DFT results

perovskite compound SrTiO3, (110) film at +2% biaxial strain, space group Cc, pseudocubic axes a ≤ b
functional: PBEsol
remark: not checked against measurements; the cell is polar, so this may be a frozen ferroelectric's response; omits the quantum motion that keeps real SrTiO3 non-polar
ionic polarization from formal charges: 23.7 μC/cm²

Cu_3 cluster on the bare CoSi2(111) surface, Si-Co-Si trilayer termination, lowest-energy geometry found, no chemical reaction with the support
functional: RPBE
remark: the same calculation in r2SCAN+rVV10 missed its lab check
binding energy per atom against isolated adatoms (positive if bound): -0.44 eV
energy per atom relative to the bulk metal: -0.16 eV
binding energy per atom against free atoms (positive if bound): 3.20 eV

amorphous In-Ga-Zn oxide (In:Ga:Zn = 1:3:2), O atom (bonded to 2 In, 1 Ga and 1 Zn; 3.50 Å from the defect) at an O vacancy (charge +2; the missing O was bonded to 2 In, 1 Ga and 1 Zn; nearest metals Ga at 2.1 Å, In at 2.3 Å, Zn at 2.5 Å, In at 2.7 Å and Ga at 3.6 Å)
functional: r²SCAN
remark: such values missed their lab check; a learned potential made the glass; includes a lasting rearrangement of the glass
quadrupole coupling C_Q of ¹⁷O: -1.49 MHz
field-gradient asymmetry η: 0.82

gas-phase dissociation GaH3(SMe2) → GaH3 + Me2S
functional: CCSD(T)//ωB97X-D3(BJ)
remark: not checked against measurements
bond dissociation energy at 0 K: 0.73 eV

a-HfO2 with a surface OH coverage of 6.7 per nm², reaction O-H* + MoOF4 → O-MoOF3* + HF, surface cell area 1.19 nm², p = 10 Pa
functional: transition-state theory on optB88-vdW//r2SCAN+rVV10
remark: r2SCAN+rVV10 missed its lab check on sticking probabilities; includes a rearrangement of the surface; one patch of a glass that a learned potential made; the adsorbed molecule has a nearly broken bond; the products lie above the transition state; the saddle covers only part of the step
log10 of the net rate per site in s⁻¹, ignoring competing reactions (150 °C): -0.6
log10 of the net rate per site in s⁻¹, ignoring competing reactions (250 °C): 2.8
log10 of the net rate per site in s⁻¹, ignoring competing reactions (350 °C): 4.1
log10 of the net rate per site in s⁻¹, ignoring competing reactions (450 °C): 4.2

polar orthorhombic (Pca21) ZrO2 with Gd on 6.25% of the cation sites and compensating vacancies on 1.56% of the O sites, (111) film at 0% biaxial strain, one quasi-random Zr30Gd2O63 cell
functional: r2SCAN+rVV10
mean Born effective charge of Gd: 4.06 e
mean Born effective charge of Zr: 5.35 e
mean Born effective charge of O: -2.68 e

amorphous HfSiO4, one He atom, at one cell's lowest site, centred 2.7 Å from the nearest atom of the undisturbed glass, closest contact He to O 2.72 Å, at rest
functional: r2SCAN+rVV10
remark: a learned potential made the glass
Bader charge of He: -0.01 e
largest displacement of an atom of the glass: 0.02 Å
strain energy of the glass: 0.00 eV

pair of neutral O atoms in vacuum, lowest state found, impact parameter b = 0, vs. E_cm
functional: scalar-relativistic MP2
remark: not checked against measurements
distance of closest approach (at 1 eV): 0.924 Å
distance of closest approach (at 3 eV): 0.896 Å
distance of closest approach (at 10 eV): 0.828 Å
distance of closest approach (at 1000 eV): 0.2492 Å
distance of closest approach (at 3000 eV): 0.1376 Å

theta-alumina, V_Al-V_O pair, charge 0, spin 1/2, on the Al site with 4 O at a mean 1.77 Å and the O site with 3 Al at a mean 1.83 Å, about Cs symmetry, nucleus: Al with 6 O at 1.85 to 2.04 Å, 1.89 Å from the atom with the most spin, mean of 2 alike
functional: PBEsol on HSE06 geometries
quadrupole coupling eQVzz/h of ²⁷Al: 3.28 MHz
net spin on the atom (in its Voronoi cell): -0.004 electrons

gaseous SnCl3(NiPr2), name: trichloro(diisopropylamido)tin
functional: B2GP-PLYP-D3(BJ)//ωB97X-D3(BJ)
remark: not checked against measurements
vertical ionization energy: 8.50 eV
vertical electron affinity: 0.53 eV
adiabatic electron affinity: 1.88 eV
anion vertical detachment energy: 3.18 eV

an N vacancy near the interface of SiO2 on Si3N4, 1.8 Å into the amorphous Si3N4 from interface 1, at a site bonded to 3 Si
functional: TASK
remark: one site in one model; the defect moves or rebonds away from this site; the same calculation in HSE06 missed its lab check
transition level above valence band of amorphous Si3N4 (+1/-1): 1.89 eV

N dangling bond (backed by three Si) near the interface of Si3N4 on Si(111), 5.2 Å into the amorphous Si3N4 from interface 1, total charge 0, reaction: N• + H2 → N-H + H
functional: RPBE
remark: one path at one site in one model; not checked against measurements
reverse barrier: 0.00 eV

a-SiO2 with a surface OH coverage of 4.1 per nm², MoCl5 adsorbed on a full inhibitor layer of dichlorodimethylsilane (bound by SiMe2Cl2 + H* → SiC2H6Cl* + HCl; 2.8 per nm²), A = 1.45 nm² per cell
functional: r2SCAN+rVV10
remark: one patch of a glass that a learned potential made; the slab has a lower form
shortest distance from the molecule's Cl to an inhibitor's Cl: 3.40 Å
height of the precursor's Mo above the undisturbed layer's top heavy atom: 1.5 Å
net Bader charge of the adsorbed molecule: -0.02 e

[Au(H2O)4]^3+ + C3H3N2^- <=> [Au(C3H4N2)(OH)(H2O)2]^2+ + H2O (aqueous), ligand, in any protonation state: imidazole
functional: ωB97M-V/SMD//B3LYP-D4 with 12 explicit outer waters
remark: this method missed its lab check; the method's mean absolute error on like measurements is 1.8 log units
log10 of the binding constant at 25 °C: 31.3
standard Gibbs energy of reaction at 25 °C: -178.4 kJ/mol

Ir_Ni in NiAl(110) (Al/Ni-terminated, site depth 2.1 Å)
functional: rev-vdW-DF2
height of Ir above the clean surface's top atoms: -2.13 Å
displacement of Ir from the lattice site: 0.01 Å
distance from Ir to the nearest Al: 2.53 Å
distance from Ir to the nearest Ni: 2.83 Å
Bader charge of Ir: -2.94 e
largest displacement of a host atom: 0.06 Å

anatase (titanium dioxide), Mg_i center
functional: DD-RSH-CAM
remark: a lower state may be missing; a further charge may be stable; this method missed its lab check
highest stable charge: 2 e
lowest stable charge: 0.00 e

oxygen vacancy close to the interface between amorphous Al2O3 and (-201) β-Ga2O3, 1.1 Å into the amorphous Al2O3 from interface 1, total charge 0, reaction: the O vacancy + H2 → 2 H on its cations
functional: HSE06
remark: one path at one site in one model; not checked against measurements
forward barrier: 0.41 eV
reverse barrier: 2.56 eV
reaction energy (final less initial state): -2.16 eV

the aqueous cleavage of the Si-N bond of Si(NH2)2-NH in the ring Si(NH2)2NH(SiH2NH) (a cluster model of silicon nitride) by water (helped by H3PO4), 3 further explicit waters, etchant at 1 mol/L, a second alternative to the lowest path found, associative path
functional: PBE0-D3(BJ)/SMD//B3LYP-D4
remark: this method missed its lab check; ωB97M-V's Si-N barriers are far below those from measured etch rates
Gibbs energy barrier at 25 °C (largest rise from the reactants or any minimum reached first): 31.4 kJ/mol

SiO2 on polar Al0.25Ga0.75N surfaces, mean line of the regular Si atoms inside the amorphous SiO2 in a stack
functional: PBEsol ΔSCF on HSE06 geometries
remark: one small model of the interface
core-level Si 2p binding energy (from the valence band maximum of Al0.25Ga0.75N, calibrated to one measured line): 101.19 eV

the gas-phase ion-pair formation e⁻ + BF2(NH3) → BF(NH3)⁺ + F⁻ + e⁻
functional: ωB97M-V//ωB97X-D3(BJ)
remark: not checked against measurements
thermochemical threshold energy at 0 K: 9.31 eV

dissociation of adsorbed Al(CH3) into Al* and CH3* on Al/Co-terminated CoAl(110)
functional: RPBE//rev-vdW-DF2
activation barrier from the adsorbed reactant: 1.66 eV

B1 magnesium oxide, P_O center, charge +2, spin 1/2, about C2 symmetry, nucleus: O with 6 Mg at 1.94 to 2.14 Å, 3.15 Å from the atom with the most spin, mean of 2 alike
functional: r2SCAN on HSE06 geometries
remark: this charge is never the stable one; in a test radical the isotropic part was over 25% off the all-electron value
isotropic ¹⁷O hyperfine coupling a: 1.91 MHz
axial ¹⁷O hyperfine coupling b (A∥ = a + 2b): 0.07 MHz

atomic F on free-standing single-layer WS2, adsorbate density 0.72 nm^-2
functional: r2SCAN+rVV10
deformation energy of the surface: 0.02 eV
interaction energy of the deformed adsorbate and surface: -1.34 eV
nonlocal dispersion term of the adsorption energy: -0.07 eV
zero-point energy change on adsorption: 0.03 eV
highest harmonic wavenumber of the adsorbate: 409 cm-1

hexagonal titanium in P63/mmc, bound vacancy–boron pair
functional: r2SCAN+rVV10 on rescaled r2SCAN geometries
remark: not checked against measurements
log10 of the vacancies per host atom needed to trap half of the B (100 °C): -17.9
log10 of the vacancies per host atom needed to trap half of the B (400 °C): -10.4
log10 of the vacancies per host atom needed to trap half of the B (800 °C): -7.0